Within SevenNet-l3i5 (machine-learned potential), a Ta-for-Zn substitution in chalcopyrite-type ZnSnSb2 (1 in 8) is found to have a ΔE_sub of 1.90 eV. Within v2-sregTM, a (11-20)-oriented surface of NbNi2Al (space group #194) (10.0 Å film) is found to have a work function Φ of 4.71 eV. Within HSE06, Ta3Mn3Co3Al2Ga (space group #44) (remark: doubtful: it includes the strain energy of another functional's geometry) is found to have an enthalpy of mixing ΔH_mix from the F-43m end members TaMnCoGa and TaMnCoAl of -0.955 meV/atom. A (100)-oriented surface of Cd2SnSiP4 (space group #82) (5.8 Å film) was studied in LDA, where its E_vac − E_VBM equals 4.98 eV. Within HSE12s, a (110)-oriented surface of MoRuAl (space group #107) (10.4 Å film) is found to have a calculated energy band gap of 0.00 eV. A (10-10)-oriented surface of Ti7Ni3 (space group #186) (13.5 Å film) was studied in PBEsol, where its E_surf equals 2.13 J m-2. Within PBEsol, Zr4Pt2NiPd (space group #6) is found to have a bulk modulus of 165 GPa. Within PBEsol, a neutral Mg vacancy (14-fold site) in Mg4Pt2PdAu (space group R-3m) (32-atom cell, from the pure elements) (remark: doubtful) is found to have a defect formation energy of 2.78 eV.